At the PET-OMAD-S (machine-learned potential) level, Ta$_{4}$WC$_{5}$ (tantalum tungsten carbide) (C2/m, #12) shows a lowest zone-centre optic mode frequency (negative when imaginary) of -52.61 cm⁻¹. At the MACE-MPA-0 (machine-learned potential) level, dimolybdenum nitride (R$\bar{3}$m, #166) (remark: doubtful: it includes the strain energy of another functional's geometry) shows an E$_{form}$ of -0.21 eV per atom. In the lab, Mo2N (phase not stated) shows a formation enthalpy of -19.5 kcal/mol (298 K). At the PBEsol level, SiTa (I-4m2) shows an average volume per atom of 16.4 Å3/atom. At the PBE level, Na$_{2}$KVF$_{6}$ (sodium potassium vanadium fluoride) (Fm$\bar{3}$m, #225) shows a magnetization M of 0.20 μB/atom. According to r2SCAN, CaNaO$_{2}$ (calcium sodium oxide) (P4/mmm, #123) has a calculated band gap of 0.00 eV. According to r2SCAN, a sheet of germanium monosulfide (at the lattice parameters of GeSe) has a CBM depth below vacuum of 3.50 eV. At the PBE level, a sheet of ordered W$_{0.5}$Mo$_{0.5}$S$_{2}$ (both in-plane lattice constants changed by +2%) shows a lowest zone-centre optic mode frequency (negative when imaginary) of 135.4 cm⁻¹. At the rev-vdW-DF2 level, WPtSe4 (P-3m1) shows a density ρ of 8.977 g/cc, a ⟨d$_{NN}$⟩ of 2.544 angstrom, an a-axis length of 3.568 angstrom, a c-axis lattice parameter of 11.66 angstrom and a mean distance between the tungsten site and the 6 closest atoms of 2.589 angstrom. At the PBEsol level, ZrSi2 (Fddd) (-1.5% biaxial strain in the (001) plane) shows an a-axis length of 4.987 angstrom, a b lattice parameter of 8.459 angstrom, a c-axis lattice parameter of 8.986 angstrom, a density ρ of 5.165 g/cc, a ⟨d$_{NN}$⟩ of 2.645 angstrom and a shortest center-to-vertex distance in the Zr coordination polyhedron of 2.690 angstrom. In experiments on unstrained ZrSi2 (Cmcm), the density is 4.83 g/cm³. At the PBE level, B2 W$_{0.5}$Mo$_{0.5}$ (Pm$\bar{3}$m, #221) shows a near-Fermi-level density of states (DOS, window half-width ≈ 0.2 eV) of 0.524 states/eV per atom, a Fermi-surface average of v$_{F}$ of 6.207 10⁵ m/s and an energy per atom referenced to the P21/m structure of -10.53 meV per atom. According to MACE-MPA-0 (machine-learned potential), lutetium scandate (I4/mcm, #140) has an average volume per atom of 12.3 Å3/atom. At the SCAN level, ordered InP$_{0.5}$As$_{0.5}$ (P$\bar{4}$m2, #115) shows an average volume per atom of 26.9 Å3/atom. At the PBEsol level, Si$_{6}$Ge$_{5}$Sn (P3m1, #156) (uniaxial ε_[0001] = +2%, ε$_{⊥}$ = 0) shows a near-Fermi-level density of states (DOS, window half-width ≈ 0.4 eV) of 0.088 states/eV per atom, an energy relative to the unstrained structure of 4.265 meV per atom and a uniaxial stress σ (positive in tension) of 3.006 GPa. At the PET-OMat-S+D3(BJ) (machine-learned potential) level, AlB$_{5}$N$_{3}$As$_{3}$ (C2, #5) shows a modulus of rigidity (Hill average) of 32.87 GPa, a Hill Young's modulus E$_{H}$ of 80.87 GPa and a Poisson's ratio (Voigt–Reuss–Hill average) of 0.230. At the PBE level, hexagonal cesium magnesium chloride (+1% biaxial strain parallel to (0001)) shows a lowest zone-centre optic mode frequency (negative when imaginary) of 27.76 cm⁻¹ and an average high-frequency dielectric constant of 2.591. According to PBEsol0, ordered Cd$_{0.5}$Zn$_{0.5}$O (P3m1, #156) (-0.5% biaxial strain parallel to (0001)) has a calculated band gap of 2.06 eV. According to PET-OMat-S (machine-learned potential), Fe$_{3}$Co$_{2}$Ni intermetallic (P4/mmm, #123) (-2.4% biaxial strain parallel to (001)) has an energy relative to the unstrained structure of 2.199 meV per atom and an average in-plane stress (σ$_{xx}$ + σ$_{yy}$)/2 (tensile > 0) of -0.741 GPa. At the PBE+D3(BJ) level, SnSb2O4 (R-3m) (at 1 GPa) shows an average volume per atom of 15.7 Å3/atom. At the PBE level, cubic SrVO$_{3}$ (antiferromagnetic order between adjacent (110) planes) shows a density ρ of 5.396 g/cc and a ⟨d$_{NN}$⟩ of 2.088 angstrom. At the PW91 level, CoP4 (Immm) (at 6 GPa) shows a calculated band gap of 0.00 eV. According to PBE, B2 TiRu has a near-Fermi-level density of states (DOS, window half-width ≈ 0.2 eV) of 0.257 states/eV per atom and a Fermi-surface average of v$_{F}$ of 7.303 10⁵ m/s. According to PBE, cubic perovskite barium zirconate (starting from the Pm-3m structure) has an E$_{form}$ of -3.28 eV per atom. As measured, it has a formation enthalpy of -1779.5 kJ/mol (298 K). According to WC, MoZrN$_{2}$ (molybdenum zirconium nitride) (P$\bar{6}$m2, #187) (at the lattice parameters of HfZrN$_{2}$) has a near-Fermi-level density of states (DOS, window half-width ≈ 0.2 eV) of 0.722 states/eV per atom and a Fermi-surface average of v$_{F}$ of 3.079 10⁵ m/s. According to r2SCAN, ScGe$_{2}$SbS$_{5}$ (P3m1, #156) has a reciprocal of the direction-averaged inverse hole effective mass of 0.808 mₑ.